NiSi2 [Fm-3m], added Pt atom, having taken the site of one Ni, which it pushed off / r²SCAN (remark: not checked against measurements; the real crystal may never be dilute in its defects) / ΔEf relative to the most stable Pt site (Ni-rich limit set by E_f = 0 for a native defect): 2.42 eV / ΔEf relative to the most stable Pt site (Si-rich limit set by E_f = 0 for a native defect): 3.53 eV / defect formation energy relative to the lowest-energy Pt site, with chemical potentials halfway between their extremes: 2.78 eV